First-principles data

Ga7AsP3Sb3 [R3]; GGA-PBE; effective mass of electrons 0.03 m_0
BiSbS3 [C2/m]; PBE+D3(BJ) (remark: doubtful: the gap is so narrow that the bands may be inverted); effective mass of electrons 0.18 m_0
ordered Sc0.6In0.2Al0.2N [Imm2]; revTPSS; effective mass of electrons 0.32 m_0
Se (selenium) [P3121]; PBE+D3(BJ); effective mass of electrons 0.10 m_0
As2Se3 (arsenic triselenide) [C2/m], nanosheet, 1 layer; PBE+D3(BJ); effective mass of electrons 0.12 m_0
AuBr [P42/ncm]; PBE+D3(BJ); effective mass of electrons 0.69 m_0
AlScGaInO6 [R3]; GGA-PBE; effective mass of electrons 0.34 m_0
ordered CdSe0.5S0.25Te0.25 [Amm2]; mBJ; effective mass of electrons 0.18 m_0